Computed values

When Mg8SeTe7 (Fmm2) (-1.5% biaxial strain in the (100) plane) is calculated with PET-OMat-S (machine-learned potential), the mean atomic volume is 33.0 A^3/atom.

We ran DFT (PBEsol) on Ta2RhAuCo2Cd2 (P-4m2) and found that its mean atomic volume is 15.2 A^3/atom.

When rubidium magnesium hydride (Rb2MgH4) (No. 139) is calculated with DFT (PBEsol), the mean atomic volume is 16.9 A^3/atom.

When ordered GeTe0.5S1.5 (No. 5) (+0.5% uniaxial strain along [010]) is calculated with PET-OMat-S+D3(BJ) (machine-learned potential), the mean atomic volume is 25.8 A^3/atom.